compound & symmetry & method & difference in reflectivity between polarization directions at a wavelength of 1064 nm [points] \\
\hline
K$_{3}$C$_{4}$S & P3m1, #156 & r2SCAN+rVV10 & 68 \\